Computed values

Within HISS, a normal Si–Si bond plus one extra F atom near the interface of SiO₂ with Si₀.₅Ge₀.₅(001) pseudomorphically strained to Si (1.6 Å into the Si0.5Ge0.5 from interface 1) (remark: one site in one model; shallow levels aren't counted; its depth differs with its charge) is found to have a thermodynamically stable charge state for E_F at the Si₀.₅Ge₀.₅ valence band maximum of 1 e and a stable defect charge state at E_F = E_C of Si₀.₅Ge₀.₅ of -1 e.